Simulation summary

compound; case; method; remark; result
CH3CH2CH2 adsorbed on Al-terminated Al3Ti(110); -; rev-vdW-DF2; -; "shortest bond from adsorbate C to surface Al 2.03 Å; C-C bond length within the adsorbate 1.53 Å"
cyclo[C(CHCH3)CHCHCHCH] adsorbed on Al-terminated RuAl(100) precovered with 7.4 Al per nm²; simulation cell of 1.07 nm² in the surface plane; rev-vdW-DF2; an adsorbed state may be short-lived; "shortest bond from adsorbate C to surface Al 2.10 Å; longest C-C bond length within the adsorbate 1.52 Å"
cyclo[CCH2CH2CHCHCH2CH2CH] adsorbed on θ-phase CuAl2(001) with Al termination; -; rev-vdW-DF2; -; "shortest bond from adsorbate C to surface Al 2.02 Å; longest C-C bond length within the adsorbate 1.56 Å"
CCCCC(ads) on Al3Ta(110) with Al termination; -; rev-vdW-DF2; -; "shortest bond from adsorbate C to surface Al 1.94 Å; shortest bond from adsorbate C to surface Ta 2.11 Å; longest C-C bond length within the adsorbate 1.42 Å"